Computed values

Crystal	Symmetry	Case	Functional	Result
ZrAg₂	I4/mmm	-	DFT-r2SCAN	√⟨v_F²⟩ 4.71 10⁵ m/s; unscreened plasma frequency along a 3.24 eV; plasma frequency along the b axis 3.24 eV; ω_p,c 2.36 eV
ordered Cd₀.₅Zn₀.₅Sb₁.₅As₀.₅	P4₁	temperature: 600, bands: hse06, carriers: electrons, doping: 19	strained cells' stresses (r2SCAN)	longitudinal elastic constant supplied to AMSET 72 GPa
Ba₆SrNi₂O₉	I4mm	-	r2SCAN+U	incompressibility 87 GPa
ordered RbBr₀.₅Cl₂.₅	Pmn2₁	-	r2SCAN+rVV10	maximum acousto-optic figure of merit M_2 for longitudinal waves 104.25 10⁻¹⁵ s³/kg; max. Brillouin FOM (n⁷p²/ρv) 1585.5 10⁻⁹ m² s/kg; orientation-averaged dn/dp 48.44 10⁻³ per GPa; stress-optical constant C_max 94.8 per TPa
Ag2ZnSiTe4	I-4	temperature: 600, bands: hse06, carriers: holes, doping: 19	AMSET without the carriers' screening of phonons (r2SCAN's bands fitted to HSE06's, with spin-orbit coupling)	Seebeck coefficient calculated with AMSET at 600 K and a hole concentration of 10¹⁹ cm⁻³ 360 μV K⁻¹; maximum p-type power factor at 600 K from AMSET 17.3 μW/(cm K²); peak thermoelectric power factor (PF) for holes along the most favorable axis calculated with AMSET at 600 K 18.2 μW/(cm K²); thermoelectric power factor (PF) anisotropy ratio, best/worst axis, with hole doping optimized for the best axis (AMSET, T = 600 K) 1.2; ZT_max (p-type, T = 600 K, κ_ph assumed) 0.62
V7Si2N10	P63/mmc	-	DFT-r2SCAN	theoretical bandgap 0.0 eV
NbWS₄	P6̄m2	-	vdW-DF3-opt2	average volume per atom 18 Å³/atom
Lu2CrTh3O12	Cm	-	DFT-HSE06	theoretical smallest direct band-gap energy E_g,dir 2.69 eV